DFT results

monoclinic Br3Gd8O8 (space group C2/m); r2SCAN+rVV10; formation energy: -3.1 eV per atom
Mn6Ru2Cu (space group I4/mmm); PBE; formation energy: 0.1 eV per atom
tetragonal BaNaO6Ta2 (space group P4/mmm); r²SCAN; formation energy: -3.0 eV per atom
monoclinic ClLiO2Pb2 (space group Cm); r2SCAN+rVV10; formation energy: -1.5 eV per atom
monoclinic Br4La10Ru5 (space group C2/m); r2SCAN+rVV10; formation energy: -0.9 eV per atom
CsMnSb (space group P63/mmc); r2SCAN+rVV10; formation energy: -0.3 eV per atom
hexagonal Ge5Lu6Os7 (space group P-62m); r²SCAN; formation energy: -0.5 eV per atom
orthorhombic CoMnS2 (space group Pmc2_1); r²SCAN; formation energy: -0.8 eV per atom